[HSE06 ΔSCF on r2SCAN+rVV10 geometries] clean AlN(10-10) slab, surface Al atom (bonded to 3 N, and to Cl of the adsorbate; 0.1 Å below the adsorbate-free surface's top heavy atom; one of 3 alike) beside reacted Si2Cl6 (split into Cl4Si2 (on Al and N) and 2 × Cl (on Al)), coverage 1.08 × 10¹⁴ cm⁻² (remark: its lab check passed, but had no case like this; other products may be lower): ΔBE(Al 2p3/2) vs. the substrate peak = 0.61 eV
[PBEsol ΔSCF on r2SCAN+rVV10 geometries] hydroxylated α-Al2O3(0001), with 15.3 bridging OH per nm², Al atom (in C3H8AlO2; bonded to 2 O, and to 3 O of the surface) of the adsorbed product of the step O-AlMe(OiPr)* + H2O → O-Al(OH)(OiPr)* + CH4 (earlier: AlMe2(OiPr) monomer binds at O-H and loses Me as CH4), coverage 0.73 per nm² (remark: its lab check passed, but had no case like this; the product may have lower forms): ΔBE(Al 2p3/2) vs. the substrate peak = 0.38 eV